| crystal | space group | functional | result |
|---|---|---|---|
| Sr$_3$Pt$_4$Sb$_4$ | Immm | r²SCAN+rVV10 | NN Pt–Sb separation 2.57 angstrom; NN Sr–Sb separation 3.39 angstrom; NN Sr–Pt separation 3.45 angstrom |
| BaIn$_2$Bi | Cmcm | r²SCAN+rVV10 | real relative permittivity (n² − k²) at 633 nm 3.8; Im(ε) at 633 nm 15 |